otherwise H-covered Si(001)-2×1, band of the antisymmetric stretch of H bonded to two Si (one mode per cell) at the reacting site after the step Cl* + H* → HCl(g) (with both atoms from the first of two neighbouring top atoms that aren't dimerised (SiH-Cl and SiH-H); each site atom also has an outer H), 2.4 nm² cell | rev-vdW-DF2 (remark: not checked against measurements; the product may have lower forms) | out-of-plane IR intensity per cell 5.1 km/mol
(101)-oriented alpha-cristobalite SiO2 with 4.9 Q3 Si-OH surface sites per nm², band of the Si-O stretch of O bonded to Hf and Si (mixed with the Hf-O stretch of O bonded to Hf and Si; one mode per cell) at the reacting site before the step Hf-O-H* + SiH3(NiPr2) → Hf-O-SiH3* + HNiPr2 (earlier: HfCl4 binds at O-H and loses Cl as HCl, then H2O replaces the grafted group's Cl with OH, releasing HCl (three times)), 1.6 nm² cell | rev-vdW-DF2 (remark: not checked against measurements) | out-of-plane IR intensity per cell 350 km/mol